Computed values

We ran DFT-PBEsol on Hg3ZnCd4Se4Te4 in Cm and found that its alloy formation enthalpy from the R3m parent compounds CdZnSeTe and CdHgSeTe is -2.737 meV atom⁻¹.